Ca$_{2}$Ge$_{7}$O$_{16}$ (P-4b2), Ca vacancy, growth conditions most conducive to defect formation
functional: r2SCAN with HSE06 band edges
remark: further charges may be stable
formation energy with Fermi level at valence band top (charge +4): 3.70 eV
formation energy with Fermi level at valence band top (charge +3): 3.44 eV
formation energy with Fermi level at valence band top (charge +2): 3.81 eV
formation energy with Fermi level at valence band top (charge +1): 4.58 eV
formation energy with Fermi level at valence band top (charge 0): 5.51 eV
formation energy with Fermi level at valence band top (charge -1): 6.45 eV

TiO$_{2}$, interstitial Si (Si$_{\mathrm{i}}$) diffusion, anatase, 4+ charge state
functional: CCSD(T) embedded in RPA+
remark: this method missed its lab check
migration barrier (in all three dimensions): 1.76 eV

CoB$_{4}$O$_{7}$ (Cmcm)
functional: r2SCAN+U
volume: 8 Å³ per atom

ordered AlSb$_{0.25}$As$_{0.75}$ (P-43m), Sb vacancy
functional: r2SCAN+rVV10 with HSE06 band edges
remark: further charges may be stable
emission width at 300 K (hole capture at charge -1): 0.35 eV